CsTi5Te8 (C2/m)
functional: r2SCAN+rVV10
G-modulus: 26.6 GPa
modulus of elasticity: 65.9 GPa
negative ratio of transverse to axial strain: 0.24
calculated density: 6.00 g/cm3
hydrostatic bulk modulus: 41.9 GPa
universal anisotropy index A^U: 0.30

Y4PdAl12 (Im-3m)
functional: DFT (r2SCAN)
G-modulus: 66.9 GPa
modulus of elasticity: 160 GPa
negative ratio of transverse to axial strain: 0.20
calculated density: 4.07 g/cm3
hydrostatic bulk modulus: 87.6 GPa
universal anisotropy index A^U: 0.01

Hf4MoZn3 intermetallic (P4/mmm)
functional: DFT (r2SCAN)
G-modulus: 59.3 GPa
modulus of elasticity: 154 GPa
negative ratio of transverse to axial strain: 0.30
calculated density: 11.6 g/cm3
hydrostatic bulk modulus: 129 GPa
universal anisotropy index A^U: 0.56

Hf2Pd3Pt3 intermetallic (Pmmm)
functional: DFT (r2SCAN)
G-modulus: 106 GPa
modulus of elasticity: 274 GPa
negative ratio of transverse to axial strain: 0.30
calculated density: 16.4 g/cm3
hydrostatic bulk modulus: 223 GPa
universal anisotropy index A^U: 0.21

barium zinc selenide (BaZnSe2) (P4_2/m)
functional: r2SCAN+rVV10
G-modulus: 13.3 GPa
modulus of elasticity: 34.2 GPa
negative ratio of transverse to axial strain: 0.29
calculated density: 4.30 g/cm3
hydrostatic bulk modulus: 26.6 GPa
universal anisotropy index A^U: 0.57

Sc3MgNi2 intermetallic (P4/mmm)
functional: DFT (r2SCAN)
G-modulus: 39.9 GPa
modulus of elasticity: 102 GPa
negative ratio of transverse to axial strain: 0.28
calculated density: 4.17 g/cm3
hydrostatic bulk modulus: 73.6 GPa
universal anisotropy index A^U: 0.52

Ni3Cu intermetallic (Pmm2)
functional: DFT (r2SCAN)
G-modulus: 78.9 GPa
modulus of elasticity: 209 GPa
negative ratio of transverse to axial strain: 0.33
calculated density: 9.26 g/cm3
hydrostatic bulk modulus: 201 GPa
universal anisotropy index A^U: 0.36

BaNi3Si2 (P63/mmc)
functional: DFT (r2SCAN)
G-modulus: 38.8 GPa
modulus of elasticity: 103 GPa
negative ratio of transverse to axial strain: 0.33
calculated density: 6.09 g/cm3
hydrostatic bulk modulus: 96.5 GPa
universal anisotropy index A^U: 0.82